Calculated properties

1. AgCu2 [I4/mmm], (101) surface, 10.6 Å film: HSE06 hybrid DFT electron work function 4.29 eV
2. InAg2BaSe4 [I-42m, #121], (100) face, 10.8 Å thick film: r2SCAN meta-GGA electron work function 5.81 eV
3. ZnLaSi [P-6m2, #187], (11-20) face, 16.7 Å thick film: r2SCAN meta-GGA electron work function 3.44 eV
4. PdBaP [P63/mmc, #194], (11-20) face, 6.2 Å thick film: HISS+SOC electron work function 2.73 eV